| formula | method | remark | I-Si distance in the transition state (breaking bond) [Å] | magnitude of the transition state's imaginary frequency (rigid slab) [cm-1] | net Bader charge on the adsorbate in the transition state [e] | zero-point correction to the forward barrier [eV] |
|---|---|---|---|---|---|---|
| reaction cyclo[CH(SiI2)CHCHCHCH]* → cyclo[CH(SiI)CHCHCHCH]* + I* on Si-terminated ZrSi2(021) (axes c < a < b) | rev-vdW-DF2 | the saddle is mainly another motion than the bond's breaking | 2.60 | 65 | -1.02 | -0.03 |